DFT results

r²SCAN+rVV10 run on Li+Si co-substituted rocksalt GaN (cation-site fractions: 4.17% Li, 8.33% Si), fully relaxed, single Ga₄₂Si₄Li₂N₄₈ SQS finished: effective coordination number around N = 5.7, mean bond length at N sites = 2.076 Å
r²SCAN+rVV10 run on layered hexagonal (held flat) AlN with Li on 12.5% of the cation sites and Si on 25% of the cation sites, stress-free, one quasi-random Al30Si12Li6N48 cell finished: effective coordination number around N = 4.3, mean bond length at N sites = 1.901 Å
r²SCAN+rVV10 run on GaN in the flat-layer P6_3/mmc-type hexagonal structure (planarity imposed), with Mg on 8.33% and Zr on 8.33% of cation sites, in-plane lattice fixed to that of wurtzite (0001) at -2% biaxial strain, one Ga₄₀Mg₄Zr₄N₄₈ special quasirandom structure finished: effective coordination number around N = 3.1, mean bond length at N sites = 1.847 Å
r²SCAN+rVV10 run on GaN in the flat-layer P6_3/mmc-type hexagonal structure (planarity imposed), with Mg on 16.7% and Ti on 16.7% of cation sites, in-plane lattice fixed to that of wurtzite (0001) at -2% biaxial strain, one Ga₃₂Mg₈Ti₈N₄₈ special quasirandom structure finished: effective coordination number around N = 3.2, mean bond length at N sites = 1.853 Å
r²SCAN+rVV10 run on gallium and lanthanum co-doped zinc blende AlN, 4.17 at.% Ga and 4.17 at.% La on the cation sublattice, fully relaxed, single Al₄₄Ga₂La₂N₄₈ SQS finished: effective coordination number around N = 3.9, mean bond length at N sites = 1.901 Å
r²SCAN+rVV10 run on layered hexagonal (held flat) AlN with Mg on 12.5% of the cation sites and Zr on 12.5% of the cation sites, with the dopants filling adjacent basal planes in turn, Al₃₆Mg₆Zr₆N₄₈ supercell, cell shape and volume relaxed to zero stress finished: effective coordination number around N = 4.7, mean bond length at N sites = 2.000 Å
r²SCAN+rVV10 run on Be+Si co-substituted rocksalt GaN (cation-site fractions: 12.5% Be, 12.5% Si), fully relaxed, single Ga₃₆Be₆Si₆N₄₈ SQS finished: effective coordination number around N = 4.9, mean bond length at N sites = 1.999 Å
r²SCAN+rVV10 run on rock salt Al0.67Sc0.33N with Zn on 4.17% of the cation sites and O on 4.17% of the anion sites, stress-free, one quasi-random Al30Sc16Zn2N46O2 cell finished: effective coordination number around N = 5.8, mean bond length at N sites = 2.095 Å, effective coordination number around O = 4.7, mean bond length at O sites = 2.081 Å
r²SCAN+rVV10 run on Sr+Ti co-substituted rocksalt AlN (cation-site fractions: 4.17% Sr, 4.17% Ti), fully relaxed, single Al₄₄Sr₂Ti₂N₄₈ SQS finished: effective coordination number around N = 5.7, mean bond length at N sites = 2.037 Å
r²SCAN+rVV10 run on layered hexagonal (held flat) AlN with Mg on 12.5% of the cation sites and Hf on 12.5% of the cation sites, with the dopants filling adjacent basal planes in turn, Al₃₆Mg₆Hf₆N₄₈ supercell, cell shape and volume relaxed to zero stress finished: effective coordination number around N = 4.7, mean bond length at N sites = 1.997 Å
r²SCAN+rVV10 run on rock salt GaN with Be on 4.17% of the cation sites and Zr on 4.17% of the cation sites, stress-free, one quasi-random Ga44Be2Zr2N48 cell finished: effective coordination number around N = 5.6, mean bond length at N sites = 2.088 Å